Formula, Symmetry, Case, Functional, Result
Cd2Zn3Se3Te2, R3m, +0.5% biaxial strain in the (11-20) plane, DFT (r2SCAN), ε⊥ (normal to the (112̄0) plane) -0.416 %
Li₃AlGa₂O₆, "C2/m, #12", -, DFT (r2SCAN), bulk modulus B0 146 GPa
HgZn₃SeTe₃, "Pmm2, #25", "+2.25% shear, axes [100] and [010]", Stillinger-Weber (force field), lowest optical phonon frequency at Γ (imaginary shown as negative) 46.81 1/cm
CuIr₃, "Cmmm, #65", -1.2% strain applied along the [100] axis, DFT (PBEsol), density of states within about 0.2 eV of the Fermi energy 1.481 states/eV per atom; mean magnitude of the group velocity on the Fermi surface 3.311 10⁵ m/s; E(ε) − E(0) 2.147 meV atom⁻¹; applied uniaxial stress (σ > 0 for tension) -4.590 GPa